Calculated properties

## film of TaS3(10-2) on RbCl(100)
r2SCAN+rVV10 with HSE06 band edges results
remark: this method failed a lab check: a barrier's change between two metals on one substrate
n-type Schottky barrier height: 3.73 eV
p-type Schottky barrier height: 2.56 eV